Calculated properties

[harmonic phonons (r²SCAN+U, with PBE+U's Born charges)] MnF2 (space group P42/nmc): lowest optical phonon frequency at Γ from r2SCAN+U (negative if imaginary) = -21 cm^-1, max. phonon frequency at q = 0 (r2SCAN+U, without NAC) = 414 cm^-1, wavenumber of the softest cell-doubling mode from r²SCAN+U (negative when imaginary) = -59 cm^-1, frequency of the most unstable phonon mode from r²SCAN+U (negative, or 0 if all modes are stable) = -59 cm^-1, phonon ω_max (r2SCAN+U) = 464 cm^-1 [experiment: MnF2 (rutile, P42/mnm): highest zone-centre phonon 476 cm⁻¹ (single crystal, 298 K, B2g, highest Raman-active mode; infrared modes not listed, Raman scattering)]
[GW (G₀W₀@r²SCAN)] InAlSeS2 (space group Cmc21): calculated band gap = 2.9 eV
[DFT-HSE06] YCuSe2 (space group P3m1): volume = 23 Å^3/atom
[the Bethe-Salpeter equation (on r²SCAN's bands)] WO2Cl2 (space group Cc): BSE binding energy of the lowest singlet exciton = 0.766 eV, energy of the first bright exciton relative to the lowest singlet exciton = 323 meV, total oscillator strength of the lowest bright exciton = 0.38 per nm³, first bright exciton's oscillator strength in its most strongly absorbed polarisation = 1.1 per nm³, E(S_1) − E(T_1) = 460.7 meV
[DFT-PBE] TcSi2 (space group I4/mmm): volume = 13 Å^3/atom
[a learned potential, harmonic, on a structure that the potential relaxed and DFT didn't] two-layer pseudowollastonite (CaSiO3): frequency of the softest zone-centre optic mode with a machine-learning interatomic potential (negative when imaginary) = 88 cm^-1, ω_max(Γ) (MLIP, no LO-TO splitting) = 1189 cm^-1, minimum phonon frequency over cell-doubling q-points with a machine-learned interatomic potential (negative values denote imaginary frequencies) = 69 cm^-1, frequency of the most unstable phonon mode with a machine-learned interatomic potential (negative, or 0 if all modes are stable) = 0 cm^-1, MLIP maximum phonon frequency = 1200 cm^-1, mean phonon frequency ⟨ω⟩ (MLIP) = 459 cm^-1
[anisotropic Eliashberg theory in PBEsol] TcH (space group P63/mmc): anisotropic Eliashberg T_c = 0.4 K
[DFT-r2SCAN] Sc2AlN (space group P63/mmc): density = 3.37 g/cm3, E_hull (compound itself excluded from the hull) = 119 meV per atom, E_coh = 5.35 eV per atom, N(E_F) = 0.54 per eV per atom
[DFT-r2SCAN] CaPdGa (space group Pnma): bulk modulus K = 74 GPa
[DFT-r2SCAN] Sc5Tl3 (space group I4/mcm): current spin polarization P (majority minus minority) = 13 %, minimum plasma frequency over all directions = 1.51 eV, maximum plasma frequency over all directions = 1.80 eV, resistivity–MFP product = 33.2 10⁻¹⁶ Ω m², ρ × λ (best axis) = 30.0 10⁻¹⁶ Ω m², ρ_0λ along the worst transport axis = 42.5 10⁻¹⁶ Ω m²
[DFT-r2SCAN] Cs2SrTa2O7 (space group R-3m): vertical energy spacing from the valence band edge to the next band below = 0.18 eV, closest approach in energy of the next band to the lowest conduction band in the vicinity of the CBM = 1.19 eV, minimum splitting between the top two valence bands near the VBM = 0.04 eV
[DFT-PBEsol] CaSn (space group P4/mmm), wavelength: 555, thickness: 10: minimum plasma energy over polarizations = 3.11 eV, ratio of the two largest principal plasma energies (smaller/larger) = 1, R at 555 nm = 46 %, −ε′/ε″ (555 nm) = 0.02, lightness L* = 75, CIE a* = 7